Computed values

Formula & Symmetry & Case & Functional & Remark & Result \\
\hline
CaFe$_{2}$Ti$_{2}$(PO$_{4}$)$_{6}$ & R3 & - & r²SCAN+U & - & u$_{rms}$ of P along c at 298 K 0.072 Å; rms displacement of P perpendicular to c at 298 K 0.069 Å; u$_{rms}$ of O along c at 298 K 0.104 Å; rms displacement of O perpendicular to c at 298 K 0.100 Å \\
MgPdPt$_{2}$O$_{6}$ & Cmmm & hole carriers & r²SCAN with spin–orbit coupling & The undoped crystal's own electrons and holes change the coefficient by 10 μV/K or more up to 10¹⁹ per cm³ at 900 K, and the second set's often at heavier doping and lower temperature too. Those values hang on the gap, and on giving electrons and holes the same relaxation time. r2SCAN usually makes a gap too narrow. HSE06 gives these bands a gap of 2.18 eV & thermoelectric power at 300 K and a carrier density of 1e+18 cm⁻³ 668 μV/K; thermoelectric power at 300 K and a carrier density of 1e+19 cm⁻³ 470 μV/K; thermoelectric power at 300 K and a carrier density of 1e+20 cm⁻³ 276 μV/K; thermoelectric power at 300 K and a carrier density of 1e+21 cm⁻³ 92 μV/K \\
GdYV2O8 & I-4m2 & - & DFT-r2SCAN & - & avg. on-site spring constant k of Gd 215 N/m; avg. on-site spring constant k of Y 197 N/m; avg. on-site spring constant k of V 816 N/m; avg. on-site spring constant k of O 242 N/m \\
K$_{3}$Na$_{4}$Si$_{3}$(BF$_{4}$)F$_{18}$ & Imm2 & - & DFT-r2SCAN & - & energy above the hull (EAH) 0.0 meV/atom; E$_{coh}$ per atom 4.75 eV atom⁻¹; ρ 2.81 g cm⁻³ \\
Ag$_{2}$AuAlF$_{6}$ & C2/m & - & r²SCAN with spin–orbit coupling & - & n$_{i}$ at 900 K 9.6e+15 per cm³ \\
titanite-type CaAlSiO$_{4}$F & - & at 300 K & DFT-r2SCAN & - & a-axis κ$_{ph}$ within one 100 nm crystallite 5.8 W m⁻¹ K⁻¹; lattice thermal conductivity along the b axis within a single 100 nm grain 5.6 W m⁻¹ K⁻¹; κ$_{L}$ along c in a single 100 nm grain 4.5 W m⁻¹ K⁻¹ \\
Sr$_{2}$CaMoO$_{6}$ & Fm$\bar{3}$m & hole carriers & HSE06 with spin–orbit coupling & - & thermoelectric power at 900 K and a carrier density of 1e+18 cm⁻³ 848 μV/K; thermoelectric power at 900 K and a carrier density of 1e+19 cm⁻³ 650 μV/K; thermoelectric power at 900 K and a carrier density of 1e+20 cm⁻³ 451 μV/K; thermoelectric power at 900 K and a carrier density of 1e+21 cm⁻³ 253 μV/K \\
Sr$_{3}$YIrO$_{6}$ & R$\bar{3}$c & - & DFT-r2SCAN & - & u$_{rms}$ of O along c at 298 K 0.075 Å; rms displacement of O perpendicular to c at 298 K 0.086 Å \\
ordered GeSe$_{0.25}$S$_{0.75}$ & Pm & hole carriers & HSE06 with spin–orbit coupling & - & thermoelectric power at 900 K and a carrier density of 1e+18 cm⁻³ 645 μV/K; thermoelectric power at 900 K and a carrier density of 1e+19 cm⁻³ 498 μV/K; thermoelectric power at 900 K and a carrier density of 1e+20 cm⁻³ 306 μV/K; thermoelectric power at 900 K and a carrier density of 1e+21 cm⁻³ 137 μV/K \\
AgGeSiP3 & Cm & at 600 K & DFT-r2SCAN & - & a-axis κ$_{ph}$ within one 100 nm crystallite 1.7 W m⁻¹ K⁻¹; lattice thermal conductivity along the b axis within a single 100 nm grain 4.4 W m⁻¹ K⁻¹; κ$_{L}$ along c in a single 100 nm grain 1.7 W m⁻¹ K⁻¹ \\
ErAu3Al7 & R-3c & - & DFT-r2SCAN & - & one-dimensional r.m.s. amplitude of vibration of erbium atoms at 298 K 0.077 Å; one-dimensional r.m.s. amplitude of vibration of gold atoms at 298 K 0.071 Å; one-dimensional r.m.s. amplitude of vibration of aluminum atoms at 298 K 0.084 Å \\
Lu$_{2}$CuO$_{4}$ & I4/mmm & - & r²SCAN and HSE06 & - & vibrational frequency with the highest IR intensity 284 cm^-1; intensity of the strongest IR band 1387 km/mol; ΣI_IR 4914 km/mol; highest polar longitudinal optical phonon frequency 729 cm^-1 \\